Simulation summary

Q: What does r²SCAN give for monoclinic ordered Hf₀.₅Ti₀.₅Ta₀.₅Nb₀.₅N₂ (space group P2/m) (superlattice period 1 + 1)?
A: The density of states within about 0.4 eV of the Fermi level is 0.389 states/eV per atom.

Task: estimate the AM05 result for monoclinic InGaNAs (space group Pm) (superlattice period 1 + 1).
Answer: density of states within about 0.4 eV of the Fermi level 0.179 states/eV per atom

Task: estimate the r²SCAN result for monoclinic ordered W₀.₅Mo₀.₅PSb (space group Cm).
Answer: density of states within about 0.4 eV of the Fermi level 0.415 states/eV per atom

Q: What does rev-vdW-DF2 give for hexagonal ordered Hf₀.₅Zr₀.₅Br₁.₅Cl₁.₅ (space group P6̄2m) (superlattice period 2 + 2) (remark: doubtful)?
A: The density of states within about 0.4 eV of the Fermi level is 0.283 states/eV per atom.